First-principles data

| crystal | symmetry | case | functional | remark | result |
|---|---|---|---|---|---|
| gas-phase reaction GaH2Cl → GaH2 + Cl | - | - | a collision-limit estimate on PBE0-D3(BJ) | not checked against measurements | log10 of an upper bound on the high-pressure rate constant in s⁻¹ (200 °C) -32.2; log10 of an upper bound on the high-pressure rate constant in s⁻¹ (300 °C) -23.7; log10 of an upper bound on the high-pressure rate constant in s⁻¹ (400 °C) -17.8 |
| Cu(111) (clean surface) | - | reaction Ru(EtCp)2 → C14H17Ru* + H* (by C-H scission; Ru(EtCp)2 = bis(ethylcyclopentadienyl)ruthenium) at a full inhibitor layer of pyridine (bound by pyridine → C5H4N* + ½ H2; 4.7 per nm²), 1.48 nm² supercell, gas pressure 10 Pa | transition-state theory on rev-vdW-DF2//r2SCAN+rVV10 | not checked against measurements; assumes that the H is carried off; the inhibitors move aside, over an unknown barrier; with estimated vibrations | log10 of the net rate per site in s⁻¹, ignoring competing reactions (150 °C) -25.1; log10 of the net rate per site in s⁻¹, ignoring competing reactions (250 °C) -20.4; log10 of the net rate per site in s⁻¹, ignoring competing reactions (350 °C) -17.2 |
| isolated neutral Mg–Ar atom pair | - | putative electronic ground state | scalar-relativistic r2SCAN | - | highest occupied orbital energy (0.9 Å apart) -3.52 eV; highest occupied orbital energy (1 Å apart) -3.60 eV; highest occupied orbital energy (1.1 Å apart) -3.70 eV; highest occupied orbital energy (1.2 Å apart) -3.73 eV; highest occupied orbital energy (1.3 Å apart) -3.71 eV; highest occupied orbital energy (1.4 Å apart) -3.69 eV |
| a free-standing (10-10) film of 4 cation layers cut from wurtzite (P63mc) ZnO | - | bare | r2SCAN+rVV10 | not checked against measurements; the k-mesh can miss a band edge | electron affinity (from the bulk band edge, mean of both faces) 5.13 eV |
| nickel monosilicide | Pnma | one F atom captured by the Si monovacancy | RPBE on rescaled r2SCAN geometries | not checked against measurements | log10 of the vacancies per host atom needed to trap half of the F (100 °C) -29.5; log10 of the vacancies per host atom needed to trap half of the F (400 °C) -16.5; log10 of the vacancies per host atom needed to trap half of the F (800 °C) -10.4 |
| amorphous multicomponent oxide with In, Ga and Zn cations in a mole ratio of 1:3:6 | - | In atom (with a share of the trapped electrons; neighbours O at 2.14, 2.20, 2.27 and 2.35 Å; nearest metal Zn at 2.58 Å; 3.4 Å from the defect) at an O vacancy holding one H (charge -1; as H on metal; the missing O was bonded to 1 In, 1 Ga and 1 Zn; nearest metals Ga at 2.1 Å, Zn at 2.3 Å, Zn at 3.1 Å, In at 3.4 Å and Zn at 3.5 Å) | HSE06 on r2SCAN geometries | such values missed their lab check, which had only other elements; a learned potential made the glass; it may ionize in a larger cell; metals trap two of the electrons, and in HSE06 such forms are almost never as stable as charge +1 | quadrupole coupling C_Q of ¹¹⁵In 245 MHz; field-gradient asymmetry η 0.41 |
| α-quartz silicon(IV) oxide | - | O-site Br, net magnetization 0 μB (q = +1), 1 μB (q = 0) | DD-r2SCAN | one vibration describes it poorly; from an extrapolated curve; such barriers missed their lab check, and real ones can be far lower | classical capture barrier from the configuration-coordinate curves (electron capture at charge +1) 0.10 eV; Marcus capture barrier (electron capture at charge +1) 0.01 eV; Marcus capture barrier (hole capture at charge 0) 0.70 eV |
| interstitial O₂ in a-InGaZnO with In:Ga:Zn = 3:1:2 | - | at a site beside a void where it rests at charge 0 as a triplet O2 molecule, with O bonded to In at 2.64 Å, and O bonded to In at 2.53 Å, In at 2.59 Å, Fermi level at the conduction band minimum, against O2 gas | HSE06 (relaxed in HSE06) | a learned potential made the glass; not checked against measurements, and a related check on crystals missed; without dispersion; one site in one model | formation energy (charge 0) 2.08 eV; formation energy (charge -1) 0.98 eV; formation energy (charge -2) 0.00 eV |
| titanium-doped HfO₂, monoclinic P21/c polymorph, 6.25% cation-site doping | - | stress-free, Hf₃₀Ti₂O₆₄ SQS supercell, one configuration | GGA-PBEsol | not checked against measurements | shortest edge of the pseudocubic cell 5.080 Å; middle edge of the pseudocubic cell 5.158 Å; longest edge of the pseudocubic cell 5.261 Å |
| gaseous MoO(NMe2)⁺ | - | triplet, cation of: (dimethylamido)oxomolybdenum | ωB97M-V//ωB97X-D3(BJ) | the singlet is spin-contaminated, so the true gap may differ much | electronic energy of the singlet relative to the triplet 0.23 eV |
| fully strained (unrelaxed in-plane) epitaxial Ir layer on Cu(111) | - | - | RPBE | the same calculation in r2SCAN+rVV10 missed its lab check on wetting | energy per atom to add monolayer 1 from the unstrained bulk metal (negative if it wets) 0.36 eV; change in surface energy from the first monolayer, against the bulk metal 0.99 J/m²; binding energy per atom of the first monolayer against free atoms (positive if bound) 6.17 eV; energy per atom to bury the first monolayer under the substrate's top layer 0.03 eV |
| amorphous multicomponent oxide with In, Ga and Zn cations in a mole ratio of 4:1:1 | - | O atom (bonded to 4 In; 3.34 Å from the defect) at an O vacancy (charge +2; the missing O was bonded to 3 In and 1 Zn; nearest metals Zn at 2.1 Å, In at 2.4 Å, In at 2.7 Å, In at 2.8 Å and Ga at 3.2 Å) | r²SCAN | such values missed their lab check; a learned potential made the glass; includes a lasting rearrangement of the glass; the sign means little, as η is near 1 | quadrupole coupling C_Q of ¹⁷O 2.58 MHz; field-gradient asymmetry η 0.94 |
| the reaction WO2Cl2* + Si* → WO2Cl* + SiCl* on W(110) | - | - | harmonic transition-state theory on rev-vdW-DF2 | this method missed its lab check on barriers; a pose with a barely broken bond is lower | log10 of the forward rate constant in s⁻¹ (200 °C, per site at unit coverages) 6.5; log10 of the forward rate constant in s⁻¹ (300 °C, per site at unit coverages) 7.6; log10 of the forward rate constant in s⁻¹ (400 °C, per site at unit coverages) 8.4 |
| bare Mo(110) slab | - | surface Mo atom (bonded to 10 Mo, and to Hf of the adsorbate; 0.1 Å below the adsorbate-free surface's top heavy atom) beside intact adsorbed HfF4, adsorbed at an areal density of 0.89/nm² | r2SCAN on r2SCAN+rVV10 geometries | - | Bader charge of Mo (ground state) -0.32 e; Bader charge of Mo (with the core hole, counting its charge) -0.78 e |
| free-standing Hf₀.₅Zr₀.₅O₂ slab (parent phase: polar orthorhombic Pca21, orientation: (001), cation layers: 6) | - | polar axis c, Hf and Zr in alternate planes, 1×2 cell, with 2 × (OH⁻ added on the positive face and H⁺ added on the negative face), doped with 2 La for Hf and 1 O vacancy per 53 Å² cell, dopants in the outermost cation layer at the polarization's negative face | one-shot HSE06 on r2SCAN+rVV10 orbitals and geometries | not checked against measurements; sensitive to the arrangement of H; the k-mesh can miss a band edge | ionisation energy (polarization's positive face) 7.23 eV; ionisation energy (polarization's negative face) 5.98 eV; electron affinity (polarization's positive face) 2.20 eV; electron affinity (polarization's negative face) 0.95 eV; theoretical band gap (counting any surface states) 5.03 eV |
| lone Mo adatom on a suspended h-BN sheet, one layer thick, with a tetravacancy of one N and its three neighbours, its 6 edge atoms each saturated with one H | - | where the adatom comes to rest | r2SCAN+rVV10 | this method missed its lab check | distance from the sheet's mid-plane 2.87 Å |
| IrI₂ on the silicon-terminated IrSi(011) surface, Miller index referred to axes b < a < c | - | - | RPBE//rev-vdW-DF2 | the same calculation in rev-vdW-DF2 missed its lab check | formation energy (against Ir(s), HI(g) and H2(g)) -1.43 eV |
| amorphous Ta₂O₅ with 4.7×10¹⁴ OH/cm² | - | reaction O-H* + RuCpEt(CO)2 → O-RuEt(CO)2* + CpH (RuCpEt(CO)2 = dicarbonyl(cyclopentadienyl)(ethyl)ruthenium), 1.27 nm² supercell, gas pressure 10 Pa | transition-state theory on r2SCAN+rVV10 | this method missed its lab check on sticking probabilities; one patch of a glass that a learned potential made; the slab has a lower form; with estimated vibrations | log10 of the net rate per site in s⁻¹, ignoring competing reactions (150 °C) -8.1; log10 of the net rate per site in s⁻¹, ignoring competing reactions (250 °C) -6.3; log10 of the net rate per site in s⁻¹, ignoring competing reactions (350 °C) -5.0; log10 of the net rate per site in s⁻¹, ignoring competing reactions (450 °C) -4.2 |
| isolated neutral Mn–Pd atom pair | - | lowest electronic state found, head-on collision, vs. center-of-mass energy | scalar-relativistic Hartree-Fock | not checked against measurements | distance of closest approach (at 3000 eV) 0.423 Å |
| gas-phase dissociative ionization e⁻ + InH3(PMe3) → InH3⁺ (as loosely held pieces) + PMe3 + 2 e⁻ | - | - | PBE0-D3(BJ)//ωB97X-D3(BJ) | not checked against measurements | thermochemical threshold energy at 0 K 10.40 eV |
| the gas-phase dissociative electron attachment e⁻ + Rh(acac) → Rh + acac⁻ | - | acac: acetylacetonato | r2SCAN-D4//ωB97X-D3(BJ) | not checked against measurements; a ground state's spin is unsure; an atom's spin-orbit lowering may be too small | thermochemical threshold energy at 0 K 0.69 eV |
| gas-phase reaction CH₂ClCH₂Cl⁻ (weakly bound complex) → CH₂ClCHCl + H⁻ | - | parent molecule: 1,2-dichloroethane | ωB97M-V//ωB97X-D3(BJ) | not checked against measurements | dissociation energy at 0 K 3.86 eV |
| freestanding MoS₂ monolayer with adsorbed SiH₃ | - | undissociated, 0.72 molecules/nm² | r2SCAN+rVV10 | the gap nearly closes, so it's sensitive to the cell and method | shortest bond from adsorbate Si to surface S 2.19 Å; largest change in Si-H bond length on adsorption -0.006 Å |
| tetragonal (P42/nmc) ZrO2 with N on 3.12% of the anion sites and compensating vacancies on 1.56% of the O sites | - | stress-free, Zr32O61N2 cell | r2SCAN+rVV10 | not checked against measurements | shortest edge of the pseudocubic cell 5.084 Å; middle edge of the pseudocubic cell 5.089 Å; longest edge of the pseudocubic cell 5.181 Å |